Simulation summary

gas-phase EI fragmentation GeH(OH)2 + e⁻ → [Ge(OH)2]⁺ + H + 2e⁻ by ωB97M-V//ωB97X-D3(BJ) (remark: not checked against measurements) => thermodynamic threshold (T = 0 K) 10.72 eV
a Si dangling bond (backed by two N and one O) with added H near the interface of Si4O5N2 on Si(001), 4.1 Å into the amorphous Si4O5N2 from interface 1 by HISS (remark: one site in one model; a lower structure may be missing; not checked against measurements) => passivation reaction energy referenced to molecular H2 (E_F at Si mid-gap, negative = exothermic) -0.77 eV
HfCl4 adsorbed on a bare amorphous HfO2 slab, coverage 0.84 × 10¹⁴ cm⁻², molecular state by r²SCAN+rVV10 (remark: partly dissociated, with a bond stretched by over 18%; one small patch, and a learned potential made the glass; at best metastable, as a reacted form is lower in r2SCAN+rVV10) => shortest Cl(adsorbate)-Hf(surface) bond length 2.44 Å, shortest Hf(adsorbate)-O(surface) bond length 2.04 Å, largest change in Hf-Cl bond length on adsorption 0.507 Å
cristobalite-like GeSe2 [I-42d], interstitial P by r²SCAN+rVV10 with HSE06 band edges (remark: a lower state may be missing; a further charge may be stable) => maximum stable charge state 1 e, lower limit of the stable charge states -1 e